DFT results

According to r²SCANh, Hg2 Se1 Te1 in P3m1 (constrained to the Cd2SeTe lattice) (remark: doubtful: the k-mesh, or the interpolation on it, may be too coarse) has a theoretical band gap E_g of 0.24 eV.
At the HSE03 level, S4 Sn1 W1 in P-6m2 shows a theoretical smallest valence-to-conduction band gap at the same k-point of 1.454 eV.
According to DFT (LDA), S4 Sn1 Ti1 in Imma (constrained to the TiSnSe4 lattice) has a theoretical band gap E_g of 0.00 eV.
According to DFT-HSE06, Hg4 Se1 Te3 in R3m (+1% [0001] uniaxial strain) has a theoretical band gap E_g of 0.00 eV.
According to vdW-DF, Ga3RuC4 in Immm has a DOS near E_F (about ±0.2 eV) of 0.175 states/eV per atom.
According to DFT-PBEsol, Co6 Ge3 Si3 Zr1 in P-6m2 (-0.8% [1-100] uniaxial strain) has an atomic volume of 12.2 A^3/atom.
According to DFT-PBEsol, Cr2 Hf1 in P6_3/mmc has an E_form of -0.09 eV/atom.
According to DFT-PBE, Zr3Ag4Ge2 in P-62m (-2% biaxial strain in the (0001) plane) has a strain perpendicular to the (0001) plane of 3.049 %.
According to DFT-PBEsol, Cr1 Mo1 S6 in P4/mmm (at 4 GPa) has an atomic volume of 22.4 A^3/atom.
According to DFT-PBEsol, Li1 Se2 V1 in R-3m has a total magnetic moment per atom of 0.50 μ_B/atom.
According to PBE+U, K1 O8 Sn3 V1 in Cm has an atomic volume of 13.9 A^3/atom.
At the DFT-PBEsol level, GaAl2N3 in I-4m2 shows an incompressibility of 198 GPa.
According to DFT-PBEsol, Br12 Cd1 Cs4 Pb3 in Im-3m (ε_biax = +1.2% in the (001) plane) has a strain energy of 1.720 meV per atom and an average in-plane stress (tensile positive) of 0.636 GPa.
According to GFN1-xTB (tight binding), C4 Ge1 Si3 in Cm (+2% biaxial strain parallel to (001), zero out-of-plane strain) has a DOS near E_F (about ±0.2 eV) of 0.174 states/eV per atom, a strain energy of 10.04 meV per atom and an average in-plane stress (tensile positive) of 6.543 GPa.
According to DFT-PBEsol, Sc3Ta3Al2N2 in Amm2 (+2% uniaxial strain along [100]) has a longest N–neighbour distance in the first coordination sphere of 2.266 angstrom and a strain averaged over the two transverse directions of -0.566 %.
According to DFT (LDA), ScAgO3 in P63cm (at 4 GPa) has an atomic volume of 11.6 A^3/atom.